1. diamond cubic Si (space group Fd-3m), temperature: 600: Boltzmann equation in r2SCAN BTE-calculated mean phonon thermal conductivity κph at 600 K using the r²SCAN functional 67.38 W/m-K, lattice thermal conductivity along the least conductive direction at 600 K (BTE, r2SCAN) 67.38 W/m-K, lattice thermal conductivity anisotropy ratio κ_max/κ_min at 600 K (BTE, r2SCAN) 1.00, mean ratio of phonon line width to phonon frequency at 600 K (DFT-BTE, r2SCAN) 0.69 %